wurtzite GaN (space group P63mc), W on Ga's site, charge +2, spin 1/2, about Cs symmetry, nucleus: Ga with 4 N at 1.93 to 2.03 Å, 3.28 Å from the atom with the most spin / HSE06 (remark: the isotropic part lacks core polarization) / A_iso(⁶⁹Ga) 101 MHz / ⁶⁹Ga anisotropic hyperfine parameter b (A∥ = a + 2b) 6.99 MHz